With r2SCAN with half a core hole, we obtain for an O atom (neighbours Ga at 1.85 Å (which has 4 O), Zn at 1.90 Å (4 O), Ga at 1.93 Å (3 O); 3.07 Å from the defect) at an O vacancy (charge 0; the missing O was bonded to 1 Ga and 2 Zn; nearest metals Zn at 1.6 Å, Ga at 1.6 Å, Zn at 2.1 Å, Zn at 3.3 Å and Ga at 3.3 Å) in amorphous In-Ga-Zn-O (In:Ga:Zn = 1:1:2) (broadening of 1 eV, energy axis shifted so the ZnO peak matches experiment) (remark: not checked against measurements; a learned potential made the glass; includes a lasting rearrangement of the glass) a peak cross-section of the O K-edge absorption (1st of 3 peaks) of 1.14 Mb, a peak cross-section of the O K-edge absorption (2nd of 3 peaks) of 1.20 Mb and a peak cross-section of the O K-edge absorption (3rd of 3 peaks) of 0.41 Mb. Calculations on an O atom (neighbours Ga at 1.90 Å (which has 4 O), Zn at 1.96 Å (4 O), Zn at 2.02 Å (4 O), In at 2.42 Å (5 O)) in amorphous In-Ga-Zn-O (In:Ga:Zn = 2:1:2) (melt-quench model no. 7, without defects, 1 eV smearing, energy calibration from the experimental ZnO peak position) with r2SCAN with a full core hole (remark: not checked against measurements; a learned potential made the glass) yield a peak cross-section of the O K-edge absorption (1st of 3 peaks) of 1.00 Mb, a peak cross-section of the O K-edge absorption (2nd of 3 peaks) of 1.02 Mb and a peak cross-section of the O K-edge absorption (3rd of 3 peaks) of 0.38 Mb. Calculations on an O atom (neighbours Ga at 1.83 Å (which has 4 O), Ga at 1.87 Å (4 O), Zn at 2.07 Å (4 O)) in amorphous Ga-Zn oxide (Ga:Zn = 1:1) (defect-free, quenched sample 6, 1 eV broadening, energy scale calibrated to ZnO's measured peak) with LAK with a full core hole on r2SCAN geometries (remark: not checked against measurements; a learned potential made the glass) yield a peak cross-section of the O K-edge absorption (the only peak) of 1.41 Mb. Calculations on an O atom (of a hydroxyl; neighbours Ga at 1.95 Å (which has 4 O), Ga at 1.99 Å (5 O); H at 0.977 Å; 0.98 Å from the defect) at interstitial H (charge +1; as a hydroxyl; nearest metals Ga at 2.5 Å, Ga at 2.5 Å, Zn at 2.6 Å, Zn at 2.9 Å and Ga at 3.1 Å) in a-Ga-Zn-O (cation ratio Ga:Zn = 5:1) (broadening of 1 eV, energy axis shifted so the ZnO peak matches experiment) with LAK with a full core hole on r2SCAN geometries (remark: not checked against measurements; a learned potential made the glass) yield a peak cross-section of the O K-edge absorption (1st of 2 peaks) of 1.34 Mb and a peak cross-section of the O K-edge absorption (2nd of 2 peaks) of 1.09 Mb. Calculations on an O atom (neighbours Zn at 2.01 Å (which has 4 O), Zn at 2.04 Å (5 O), In at 2.12 Å (5 O), In at 2.15 Å (5 O); 2.12 Å from the defect) at an O vacancy (charge +2; the missing O was bonded to 1 In, 1 Ga and 2 Zn; nearest metals Zn at 1.8 Å, In at 2.1 Å, Zn at 2.5 Å, Ga at 2.7 Å and Zn at 3.1 Å) in amorphous In-Ga-Zn oxide (In:Ga:Zn = 2:1:3) (1 eV broadening, energy scale calibrated to ZnO's measured peak) with LAK with a full core hole on r2SCAN geometries (remark: not checked against measurements; a learned potential made the glass; includes a lasting rearrangement of the glass) yield a peak cross-section of the O K-edge absorption (1st of 5 peaks) of 0.79 Mb, a peak cross-section of the O K-edge absorption (2nd of 5 peaks) of 0.95 Mb, a peak cross-section of the O K-edge absorption (3rd of 5 peaks) of 0.49 Mb, a peak cross-section of the O K-edge absorption (4th of 5 peaks) of 0.60 Mb and a peak cross-section of the O K-edge absorption (5th of 5 peaks) of 0.48 Mb. Calculations on an O atom (neighbours In at 2.12 Å (which has 5 O), In at 2.19 Å (4 O), In at 2.33 Å (5 O), Zn at 2.37 Å (4 O); 2.43 Å from the defect) at an O vacancy (charge +2; the missing O was bonded to 3 In; nearest metals In at 2.3 Å, In at 2.5 Å, In at 2.8 Å, In at 3.2 Å and In at 3.2 Å) in a-In-Zn-O (cation ratio In:Zn = 5:1) (broadening of 1 eV, energy axis shifted so the ZnO peak matches experiment) with LAK with a full core hole on r2SCAN geometries (remark: not checked against measurements; a learned potential made the glass) yield a peak cross-section of the O K-edge absorption (1st of 3 peaks) of 1.26 Mb, a peak cross-section of the O K-edge absorption (2nd of 3 peaks) of 0.37 Mb and a peak cross-section of the O K-edge absorption (3rd of 3 peaks) of 0.41 Mb. Calculations on an O atom (of a hydroxyl; neighbours Ga at 1.95 Å (which has 4 O), Zn at 1.98 Å (4 O); H at 1.002 Å; 1.0 Å from the defect) at interstitial H (charge +1; as a hydroxyl; nearest metals Ga at 2.3 Å, Zn at 2.3 Å, Zn at 2.7 Å, Ga at 2.8 Å and In at 3.0 Å) in amorphous InGaZnO4 of low density (5.53 g/cm³) (1 eV broadening, energy scale calibrated to ZnO's measured peak) with r2SCAN with half a core hole (remark: not checked against measurements; a learned potential made the glass) yield a peak cross-section of the O K-edge absorption (1st of 2 peaks) of 1.26 Mb and a peak cross-section of the O K-edge absorption (2nd of 2 peaks) of 1.53 Mb. With r2SCAN with half a core hole, we obtain for an O atom (neighbours Ga at 1.85 Å (which has 4 O), Ga at 1.97 Å (5 O), In at 2.07 Å (4 O)) in a-In-Ga-O (cation ratio In:Ga = 1:5) (melt-quench model no. 7, without defects, 1 eV smearing, energy calibration from the experimental ZnO peak position) (remark: not checked against measurements; a learned potential made the glass) a peak cross-section of the O K-edge absorption (1st of 2 peaks) of 1.16 Mb and a peak cross-section of the O K-edge absorption (2nd of 2 peaks) of 0.97 Mb. With r2SCAN with half a core hole, we obtain for an O atom (neighbours Ga at 1.85 Å (which has 4 O), Zn at 1.91 Å (4 O), In at 2.23 Å (5 O), In at 2.24 Å (6 O); 3.13 Å from the defect) at an O vacancy (charge +2; the missing O was bonded to 1 In and 2 Ga; nearest metals Ga at 1.7 Å, Ga at 2.2 Å, In at 2.3 Å, Zn at 3.1 Å and In at 3.3 Å) in amorphous In-Ga-Zn-O (In:Ga:Zn = 2:1:1) (broadening of 1 eV, energy axis shifted so the ZnO peak matches experiment) (remark: not checked against measurements; a learned potential made the glass; includes a lasting rearrangement of the glass) a peak cross-section of the O K-edge absorption (1st of 6 peaks) of 0.78 Mb, a peak cross-section of the O K-edge absorption (2nd of 6 peaks) of 1.00 Mb, a peak cross-section of the O K-edge absorption (3rd of 6 peaks) of 1.17 Mb, a peak cross-section of the O K-edge absorption (4th of 6 peaks) of 0.68 Mb, a peak cross-section of the O K-edge absorption (5th of 6 peaks) of 0.67 Mb and a peak cross-section of the O K-edge absorption (6th of 6 peaks) of 0.46 Mb. With r2SCAN with half a core hole, we obtain for an O atom (neighbours Ga at 1.84 Å (which has 4 O), Ga at 1.90 Å (4 O), In at 2.11 Å (5 O); 2.45 Å from the defect) at an O vacancy (charge +2; the missing O was bonded to 2 In and 2 Ga; nearest metals Ga at 2.3 Å, In at 2.4 Å, Ga at 2.4 Å, In at 2.4 Å and Ga at 3.3 Å) in a-In-Ga-O (cation ratio In:Ga = 1:2) (broadening of 1 eV, energy axis shifted so the ZnO peak matches experiment) (remark: not checked against measurements; a learned potential made the glass) a peak cross-section of the O K-edge absorption (1st of 3 peaks) of 0.70 Mb, a peak cross-section of the O K-edge absorption (2nd of 3 peaks) of 0.96 Mb and a peak cross-section of the O K-edge absorption (3rd of 3 peaks) of 1.04 Mb. With LAK with a full core hole on r2SCAN geometries, we obtain for an O atom (of a hydroxyl; neighbours In at 2.13 Å (which has 6 O), In at 2.24 Å (6 O); H at 0.975 Å; 0.98 Å from the defect) at interstitial H (charge +1; as a hydroxyl; nearest metals In at 2.6 Å, In at 2.6 Å, In at 2.8 Å, Zn at 2.9 Å and Zn at 3.1 Å) in a-In-Zn-O (cation ratio In:Zn = 1:1) (broadening of 1 eV, energy axis shifted so the ZnO peak matches experiment) (remark: not checked against measurements; a learned potential made the glass) a peak cross-section of the O K-edge absorption (the only peak) of 1.24 Mb. With r2SCAN with half a core hole, we obtain for an O atom (neighbours Zn at 1.90 Å (which has 4 O), Zn at 2.02 Å (4 O), Zn at 2.04 Å (4 O), In at 2.07 Å (5 O); 2.38 Å from the defect) at an O vacancy (charge +2; the missing O was bonded to 2 In and 2 Zn; nearest metals Zn at 2.3 Å, Zn at 2.4 Å, In at 2.5 Å, In at 2.6 Å and Zn at 2.9 Å) in amorphous In-Zn oxide (In:Zn = 1:3) (1 eV broadening, energy scale calibrated to ZnO's measured peak) (remark: not checked against measurements; a learned potential made the glass) a peak cross-section of the O K-edge absorption (1st of 2 peaks) of 0.85 Mb and a peak cross-section of the O K-edge absorption (2nd of 2 peaks) of 1.12 Mb. Calculations on an O atom (neighbours Ga at 1.89 Å (which has 4 O), In at 2.25 Å (6 O), In at 2.26 Å (6 O), In at 2.36 Å (6 O)) in amorphous In-Ga oxide (In:Ga = 2:1) (defect-free, quenched sample 8, 1 eV broadening, energy scale calibrated to ZnO's measured peak) with r2SCAN with half a core hole (remark: not checked against measurements; a learned potential made the glass) yield a peak cross-section of the O K-edge absorption (1st of 2 peaks) of 1.06 Mb and a peak cross-section of the O K-edge absorption (2nd of 2 peaks) of 1.34 Mb. With r2SCAN with a full core hole, we obtain for an O atom (neighbours Ga at 1.89 Å (which has 4 O), Ga at 1.90 Å (4 O), Zn at 2.07 Å (4 O)) in a-Ga-Zn-O (cation ratio Ga:Zn = 1:2) (melt-quench model no. 7, without defects, 1 eV smearing, energy calibration from the experimental ZnO peak position) (remark: not checked against measurements; a learned potential made the glass) a peak cross-section of the O K-edge absorption (1st of 3 peaks) of 1.15 Mb, a peak cross-section of the O K-edge absorption (2nd of 3 peaks) of 1.02 Mb and a peak cross-section of the O K-edge absorption (3rd of 3 peaks) of 0.44 Mb. Calculations on an O atom (neighbours Ga at 2.00 Å (which has 6 O), In at 2.14 Å (6 O), In at 2.19 Å (6 O), In at 2.25 Å (5 O)) in amorphous In-Ga-Zn-O (In:Ga:Zn = 5:1:3) (melt-quench model no. 6, without defects, 1 eV smearing, energy calibration from the experimental ZnO peak position) with r2SCAN with half a core hole (remark: not checked against measurements; a learned potential made the glass) yield a peak cross-section of the O K-edge absorption (1st of 5 peaks) of 1.01 Mb, a peak cross-section of the O K-edge absorption (2nd of 5 peaks) of 0.87 Mb, a peak cross-section of the O K-edge absorption (3rd of 5 peaks) of 0.77 Mb, a peak cross-section of the O K-edge absorption (4th of 5 peaks) of 1.07 Mb and a peak cross-section of the O K-edge absorption (5th of 5 peaks) of 0.39 Mb. With LAK with a full core hole on r2SCAN geometries, we obtain for an O atom (neighbours Ga at 1.82 Å (which has 4 O), Ga at 1.88 Å (5 O), Zn at 2.06 Å (5 O)) in amorphous In-Ga-Zn oxide (In:Ga:Zn = 1:4:1) (defect-free, quenched sample 8, 1 eV broadening, energy scale calibrated to ZnO's measured peak) (remark: not checked against measurements; a learned potential made the glass) a peak cross-section of the O K-edge absorption (1st of 2 peaks) of 1.16 Mb and a peak cross-section of the O K-edge absorption (2nd of 2 peaks) of 0.95 Mb. With r2SCAN with half a core hole, we obtain for an O atom (neighbours Ga at 1.88 Å (which has 4 O), Ga at 1.92 Å (4 O), Zn at 2.05 Å (4 O), Zn at 2.11 Å (4 O)) in amorphous Ga-Zn oxide (Ga:Zn = 2:1) (defect-free, quenched sample 6, 1 eV broadening, energy scale calibrated to ZnO's measured peak) (remark: not checked against measurements; a learned potential made the glass) a peak cross-section of the O K-edge absorption (the only peak) of 1.58 Mb. Calculations on an O atom (of a hydroxyl; neighbours In at 2.16 Å (which has 6 O), In at 2.22 Å (5 O), In at 2.46 Å (6 O); H at 0.970 Å; 0.97 Å from the defect) at interstitial H (charge +1; as a hydroxyl; nearest metals In at 2.5 Å, In at 2.6 Å, In at 2.6 Å, In at 2.8 Å and In at 3.1 Å) in amorphous In-Ga-Zn-O (In:Ga:Zn = 10:1:1) (broadening of 1 eV, energy axis shifted so the ZnO peak matches experiment) with r2SCAN with a full core hole (remark: not checked against measurements; a learned potential made the glass; includes a lasting rearrangement of the glass) yield a peak cross-section of the O K-edge absorption (1st of 3 peaks) of 1.45 Mb, a peak cross-section of the O K-edge absorption (2nd of 3 peaks) of 0.86 Mb and a peak cross-section of the O K-edge absorption (3rd of 3 peaks) of 0.85 Mb. Calculations on an O atom (of a hydroxyl; neighbours Zn at 1.98 Å (which has 4 O), Zn at 2.15 Å (5 O), In at 2.33 Å (6 O); H at 0.983 Å; 0.98 Å from the defect) at interstitial H (charge +1; as a hydroxyl; nearest metals Zn at 2.4 Å, Zn at 2.4 Å, Zn at 2.5 Å, In at 2.8 Å and Ga at 2.8 Å) in amorphous In-Ga-Zn-O (In:Ga:Zn = 1:3:6) (broadening of 1 eV, energy axis shifted so the ZnO peak matches experiment) with r2SCAN with a full core hole (remark: not checked against measurements; a learned potential made the glass; includes a lasting rearrangement of the glass) yield a peak cross-section of the O K-edge absorption (1st of 2 peaks) of 1.19 Mb and a peak cross-section of the O K-edge absorption (2nd of 2 peaks) of 1.40 Mb. Calculations on an O atom (neighbours Ga at 1.89 Å (which has 4 O), Ga at 1.93 Å (4 O), Ga at 1.94 Å (4 O); 2.34 Å from the defect) at an O vacancy (charge 0; the missing O was bonded to 2 In and 2 Ga; nearest metals In at 2.0 Å, Ga at 2.0 Å, Ga at 2.4 Å, In at 2.9 Å and In at 3.4 Å) in a-In-Ga-O (cation ratio In:Ga = 1:1) (broadening of 1 eV, energy axis shifted so the ZnO peak matches experiment) with r2SCAN with half a core hole (remark: not checked against measurements; a learned potential made the glass) yield a peak cross-section of the O K-edge absorption (1st of 3 peaks) of 1.23 Mb, a peak cross-section of the O K-edge absorption (2nd of 3 peaks) of 0.94 Mb and a peak cross-section of the O K-edge absorption (3rd of 3 peaks) of 0.58 Mb. With r2SCAN with half a core hole, we obtain for the mean spectrum of 8 random O atoms in a-Ga-Zn-O (cation ratio Ga:Zn = 1:5) (melt-quench model no. 5, without defects, 1 eV smearing, energy calibration from the experimental ZnO peak position) (remark: not checked against measurements; a learned potential made the glass) a peak cross-section of the O K-edge absorption (1st of 2 peaks) of 0.98 Mb and a peak cross-section of the O K-edge absorption (2nd of 2 peaks) of 1.15 Mb. Calculations on an O atom (neighbours Zn at 2.01 Å (which has 4 O), In at 2.12 Å (5 O), In at 2.15 Å (5 O), In at 2.18 Å (5 O)) in amorphous In-Ga-Zn-O (In:Ga:Zn = 3:1:1) (melt-quench model no. 6, without defects, 1 eV smearing, energy calibration from the experimental ZnO peak position) with r2SCAN with half a core hole (remark: not checked against measurements; a learned potential made the glass) yield a peak cross-section of the O K-edge absorption (1st of 2 peaks) of 1.35 Mb and a peak cross-section of the O K-edge absorption (2nd of 2 peaks) of 0.89 Mb. With r2SCAN with a full core hole, we obtain for an O atom (neighbours Zn at 1.93 Å (which has 4 O), Zn at 2.01 Å (5 O), Zn at 2.10 Å (4 O), In at 2.14 Å (5 O); 2.03 Å from the defect) at an O vacancy (charge +2; the missing O was bonded to 2 In and 2 Zn; nearest metals In at 2.4 Å, In at 2.4 Å, Zn at 2.5 Å, Zn at 2.5 Å and Zn at 2.8 Å) in a-In-Zn-O (cation ratio In:Zn = 1:2) (broadening of 1 eV, energy axis shifted so the ZnO peak matches experiment) (remark: not checked against measurements; a learned potential made the glass; includes a lasting rearrangement of the glass) a peak cross-section of the O K-edge absorption (1st of 2 peaks) of 1.08 Mb and a peak cross-section of the O K-edge absorption (2nd of 2 peaks) of 0.97 Mb. With r2SCAN with half a core hole, we obtain for an O atom (neighbours Ga at 1.88 Å (which has 4 O), In at 2.05 Å (5 O), In at 2.36 Å (7 O), In at 2.44 Å (6 O); 2.31 Å from the defect) at an O vacancy (charge +2; the missing O was bonded to 3 In and 1 Ga; nearest metals In at 2.4 Å, In at 2.4 Å, In at 2.5 Å, Ga at 2.6 Å and Ga at 2.6 Å) in amorphous In-Ga-Zn-O (In:Ga:Zn = 2:3:1) (broadening of 1 eV, energy axis shifted so the ZnO peak matches experiment) (remark: not checked against measurements; a learned potential made the glass; includes a lasting rearrangement of the glass) a peak cross-section of the O K-edge absorption (1st of 4 peaks) of 1.24 Mb, a peak cross-section of the O K-edge absorption (2nd of 4 peaks) of 0.98 Mb, a peak cross-section of the O K-edge absorption (3rd of 4 peaks) of 0.86 Mb and a peak cross-section of the O K-edge absorption (4th of 4 peaks) of 0.48 Mb. With r2SCAN with half a core hole, we obtain for an O atom (neighbours In at 2.11 Å (which has 5 O), In at 2.14 Å (5 O), In at 2.25 Å (5 O), In at 2.55 Å (5 O); 2.35 Å from the defect) at an O vacancy (charge +2; the missing O was bonded to 3 In; nearest metals In at 2.2 Å, In at 2.3 Å, In at 2.4 Å, Ga at 3.6 Å and Ga at 3.8 Å) in amorphous In-Ga oxide (In:Ga = 3:1) (1 eV broadening, energy scale calibrated to ZnO's measured peak) (remark: not checked against measurements; a learned potential made the glass; includes a lasting rearrangement of the glass) a peak cross-section of the O K-edge absorption (1st of 2 peaks) of 1.67 Mb and a peak cross-section of the O K-edge absorption (2nd of 2 peaks) of 0.59 Mb. Calculations on an O atom (neighbours Zn at 1.96 Å (which has 4 O), In at 2.13 Å (5 O), In at 2.20 Å (6 O), Zn at 2.23 Å (5 O)) in a-In-Zn-O (cation ratio In:Zn = 1:5) (melt-quench model no. 5, without defects, 1 eV smearing, energy calibration from the experimental ZnO peak position) with r2SCAN with half a core hole (remark: not checked against measurements; a learned potential made the glass) yield a peak cross-section of the O K-edge absorption (1st of 5 peaks) of 1.06 Mb, a peak cross-section of the O K-edge absorption (2nd of 5 peaks) of 0.82 Mb, a peak cross-section of the O K-edge absorption (3rd of 5 peaks) of 0.68 Mb, a peak cross-section of the O K-edge absorption (4th of 5 peaks) of 0.88 Mb and a peak cross-section of the O K-edge absorption (5th of 5 peaks) of 0.43 Mb. With r2SCAN with half a core hole, we obtain for an O atom (neighbours Zn at 2.06 Å (which has 4 O), In at 2.12 Å (5 O), In at 2.17 Å (6 O), In at 2.37 Å (6 O)) in a-In-Zn-O (cation ratio In:Zn = 2:1) (melt-quench model no. 6, without defects, 1 eV smearing, energy calibration from the experimental ZnO peak position) (remark: not checked against measurements; a learned potential made the glass) a peak cross-section of the O K-edge absorption (1st of 4 peaks) of 0.91 Mb, a peak cross-section of the O K-edge absorption (2nd of 4 peaks) of 0.97 Mb, a peak cross-section of the O K-edge absorption (3rd of 4 peaks) of 0.93 Mb and a peak cross-section of the O K-edge absorption (4th of 4 peaks) of 0.41 Mb. With LAK with a full core hole on r2SCAN geometries, we obtain for an O atom (neighbours Ga at 1.89 Å (which has 5 O), Zn at 2.01 Å (5 O), In at 2.07 Å (6 O), In at 2.15 Å (6 O)) in amorphous In-Ga-Zn-O (In:Ga:Zn = 2:2:1) (melt-quench model no. 5, without defects, 1 eV smearing, energy calibration from the experimental ZnO peak position) (remark: not checked against measurements; a learned potential made the glass) a peak cross-section of the O K-edge absorption (1st of 3 peaks) of 1.23 Mb, a peak cross-section of the O K-edge absorption (2nd of 3 peaks) of 0.62 Mb and a peak cross-section of the O K-edge absorption (3rd of 3 peaks) of 0.67 Mb. Calculations on an O atom (neighbours In at 2.12 Å (which has 5 O), In at 2.18 Å (5 O), In at 2.19 Å (5 O), In at 2.23 Å (6 O); 2.71 Å from the defect) at an O vacancy (charge +2; the missing O was bonded to 2 In, 1 Ga and 1 Zn; nearest metals In at 2.3 Å, In at 2.5 Å, Ga at 2.5 Å, Zn at 2.5 Å and In at 3.3 Å) in amorphous In-Ga-Zn oxide (In:Ga:Zn = 1:2:1) (1 eV broadening, energy scale calibrated to ZnO's measured peak) with r2SCAN with a full core hole (remark: not checked against measurements; a learned potential made the glass) yield a peak cross-section of the O K-edge absorption (1st of 2 peaks) of 1.01 Mb and a peak cross-section of the O K-edge absorption (2nd of 2 peaks) of 0.67 Mb. With LAK with a full core hole on r2SCAN geometries, we obtain for an O atom (neighbours In at 2.18 Å (which has 5 O), In at 2.26 Å (5 O), In at 2.31 Å (6 O), In at 2.35 Å (5 O); 2.15 Å from the defect) at an O vacancy (charge +2; the missing O was bonded to 2 In and 1 Zn; nearest metals Zn at 1.9 Å, In at 1.9 Å, In at 2.3 Å, In at 3.1 Å and In at 3.2 Å) in amorphous In-Ga-Zn-O (In:Ga:Zn = 4:1:1) (broadening of 1 eV, energy axis shifted so the ZnO peak matches experiment) (remark: not checked against measurements; a learned potential made the glass) a peak cross-section of the O K-edge absorption (1st of 2 peaks) of 1.14 Mb and a peak cross-section of the O K-edge absorption (2nd of 2 peaks) of 0.76 Mb. With r2SCAN with a full core hole, we obtain for an O atom (neighbours Ga at 1.86 Å (which has 4 O), Zn at 1.92 Å (4 O), In at 2.15 Å (5 O); 2.91 Å from the defect) at an O vacancy (charge 0; the missing O was bonded to 3 In; nearest metals In at 1.7 Å, In at 2.0 Å, In at 2.3 Å, Ga at 3.0 Å and Ga at 3.5 Å) in amorphous In-Ga-Zn oxide (In:Ga:Zn = 3:2:1) (1 eV broadening, energy scale calibrated to ZnO's measured peak) (remark: not checked against measurements; a learned potential made the glass) a peak cross-section of the O K-edge absorption (1st of 2 peaks) of 1.16 Mb and a peak cross-section of the O K-edge absorption (2nd of 2 peaks) of 0.47 Mb.